Simulation summary

Crystal  Symmetry  Case  Functional  Remark  Result
post-abstraction complex for MoCl5 + SiH3 → MoCl4 + SiH3Cl (gas phase)  -  triplet  ωB97M-V//ωB97X-D3(BJ)  not checked against measurements  H_rel (298 K, separated reactants as zero) -323.2 kJ mol⁻¹
SrSn4  Cmcm  r2SCAN structure, axes a < c < b  r2SCAN with spin–orbit coupling  -  Sharvin conductance per unit area through the (111) plane 0.506 ×10¹⁵ S/m²
α-cristobalite SiO2(101) with a single-silanol density of 4.9 × 10^14 cm⁻²  -  etch step H(g) → H (on its neighbour O), with none of the surface's bonds parted (the first reaction of H• near the Si-O back bond of (*O)2(*S)SiF; S in place of one of the site's O neighbours), 1.63 nm² cell  RPBE//r2SCAN+rVV10  not checked against measurements  E_ads before reaction (negative = bound) 0.05 eV; ΔE from the separated reactants to the product 0.83 eV
bare Cu(111)  -  reaction Ru(dmbd)(CO)3 → Ru(dmbd)(CO)2* + CO* (Ru(dmbd)(CO)3 = tricarbonyl(2,3-dimethylbutadiene)ruthenium) at a full inhibitor layer of acetic acid (bound by AcOH → C2H3O2* + ½ H2; 6.7 per nm²), 1.48 nm² cell  r2SCAN+rVV10  not checked against measurements; a higher saddle may lie on the way; a surface atom is drawn up, over an unknown barrier; from a constrained structure, not a true saddle  transition-state level, with the zero of energy at the separated reactants 1.87 eV; energy barrier with respect to the adsorbed state 2.31 eV